Formula  Symmetry  Method  Result
La2PdCu4Ge3  P-4m2  r²SCAN  quadrupole coupling size (Pd) 161 MHz; highest NQR line (Pd) 48.2 MHz
cesium manganese titanium selenide (Cs2MnTiSe4)  Fddd  r2SCAN+rVV10  quadrupole coupling size (Mn) 26.2 MHz; highest NQR line (Mn) 7.75 MHz; field gradient Vzz (Ti) -1.39 ×10²¹ V/m²; field gradient's asymmetry (Ti) 0.35; quadrupole coupling size (Ti) 8.29 MHz; highest NQR line (Ti) 1.75 MHz